Simulation summary

Calculations on BiCrTeO$_6$ (P312, trigonal) with r2SCAN yield a mass density of 6.96 g/cc, an E$_{hull}$ (compound itself excluded from the hull) of -17 meV/atom and a cohesive energy E$_c$ of 4.38 eV atom⁻¹.